Simulation summary

Compound & Space group & System & Functional & Remark & Result \\
\hline
CdMg$_2$O$_4$Zn & P3m1 & - & SOGGA & - & theoretical min. direct gap 0.741 eV \\
Ga$_3$Zr$_5$ (101) surface & I4/mcm & 4.8 Å thick & r2SCAN & - & mean nearest-neighbour (NN) spacing 2.763 Å; film thickness (nucleus to nucleus) 3.462 Å; min. internuclear distance 2.708 Å \\
Ni6GaAl5 & Cmmm & (010) surface, 18.3 Å film & LDA & doubtful: it includes the strain energy of another functional's geometry & γ$_{surf}$ 2.0 J m-2 \\
MgO$_{10}$V$_4$ & Amm2 & - & HSE06 & - & average DOS within approximately ±0.4 eV of the Fermi level 0.000 states/eV per atom; maximum local spin moment 0.769 Bohr magnetons \\
PtPdNi2 & R-3m & - & r2SCAN & - & magnetic moment 0.5 μB/atom \\
SrAu2Ga2Sn & P-3m1 & - & PBEsol & - & frequency of the lowest Γ-point optical mode (negative values denote imaginary frequencies) 36.52 cm^-1 \\
BaSrCu2S2F2 & P4mm & neutral S vacancy (site 2 of 2), 32-atom cell, from the pure elements & PBEsol & - & formation energy E$_f$ 3.2 eV \\
θ-MnN & I4/mmm & Ni substituting for Mn, 1 in 16 & PBEsol & - & average DOS within approximately ±0.4 eV of the Fermi level 0.562 states/eV per atom; spin polarization around the Fermi energy 6.78 %; maximum local spin moment 2.744 Bohr magnetons \\
HHgI & P1 & - & PBEsol+D3 & - & theoretical E$_{gap}$ 1.6 eV \\
In2GeTe & I-42d & (110) surface, 9.0 Å film & HISS & - & electron affinity (EA) 3.6 eV \\
HgP2 & P43212 & - & PBEsol & - & single-crystal elastic constant C13 50.82 GPa; single-crystal elastic constant C33 114.2 GPa; single-crystal elastic constant C44 36.41 GPa; Voigt-Reuss-Hill Poisson ratio ν$_{VRH}$ 0.289; longitudinal sound speed in the polycrystalline material 4.132 km/s; transverse sound velocity v$_t$ of the polycrystalline aggregate 2.250 km/s \\
Mg$_3$Pt$_4$Zn & C2/m & magnesium-site lead (next to 8 Pt and 4 Zn), 1 out of 12 & r2SCAN & - & substitution energy 2.3 eV \\